OsSrSi3 (#107) by GGA-PBEsol → PBEsol temperature derivative of pressure at constant volume and 300 K 3.42 MPa/K